crystal; case; method; remark; shortest bond from adsorbate O to surface Ir [Å]
RuO4 on θ = 0.25 ML O (fcc hollows, 2×2) on Ir(111); molecular adsorption, coverage 0.98 nm⁻²; vdW-DF2; a bond of the surface opens; 2.01